Simulation summary

compound	symmetry	case	functional	remark	result
monoclinic PbCd₃S₄	Pm	neutral Pb vacancy, 32-atom host supercell	DFT-HSE06	-	mean outward shift of the defect site's first shell of neighbours -0.128 Å; largest shift of a host atom 1.084 Å
Co3AlSi5	P-1	neutral Al vacancy, 36-atom cell	DFT-r2SCAN	doubtful: the result may have an error that comes from the set-up or the analysis	mean outward shift of the defect site's first shell of neighbours -0.063 Å
tetragonal VCo₆Ge	P4/mmm	neutral Co on the vanadium site, 32-atom host supercell	DFT-r2SCAN	doubtful	mean outward shift of the defect site's first shell of neighbours -0.019 Å; largest shift of a host atom 0.023 Å
LaAl2Si2	I4/mmm	neutral La vacancy, 45-atom cell	DFT-r2SCAN	-	mean outward shift of the defect site's first shell of neighbours -0.063 Å; largest shift of a host atom 0.148 Å
tetragonal Si₁₁C	P4̄m2	neutral C vacancy, 48-atom host supercell	DFT-r2SCAN	-	mean outward shift of the defect site's first shell of neighbours 0.072 Å; largest shift of a host atom 0.317 Å
tetragonal BaGeP₂	I4̄2d	neutral Ge vacancy, 32-atom host supercell	DFT-r2SCAN	-	mean outward shift of the defect site's first shell of neighbours -0.945 Å; largest shift of a host atom 1.167 Å
Ti3TaRu3Co	P4mm	neutral Ti vacancy (site 1 of 3), 32-atom cell	DFT-PBEsol	-	mean outward shift of the defect site's first shell of neighbours 0.000 Å; largest shift of a host atom 0.109 Å
Hg2Zn5S4Se3	Cm	neutral Hg vacancy (next to 1 S and 3 Se), 42-atom cell	DFT-r2SCAN	-	mean outward shift of the defect site's first shell of neighbours -0.352 Å; largest shift of a host atom 0.387 Å
rhombohedral In₆NP₄As	R3	neutral As on the In site (site 1 of 4), 24-atom host supercell	DFT-r2SCAN	-	mean outward shift of the defect site's first shell of neighbours -0.026 Å; largest shift of a host atom 0.033 Å
NaCeSe2	R-3m	neutral Ce vacancy, 28-atom cell	DFT-PBEsol	-	mean outward shift of the defect site's first shell of neighbours 0.171 Å; largest shift of a host atom 0.199 Å
Pb5HgTe6	C2/m	neutral Te vacancy (site 1 of 2), 36-atom cell	DFT-PBEsol	doubtful: the cell's symmetry or starting geometry may have kept it from a lower structure	mean outward shift of the defect site's first shell of neighbours -0.228 Å; largest shift of a host atom 1.697 Å
monoclinic Au₄Cu₃In	C2/m	neutral Cu on the In site, 32-atom host supercell	DFT-r2SCAN	-	mean outward shift of the defect site's first shell of neighbours -0.075 Å; largest shift of a host atom 0.105 Å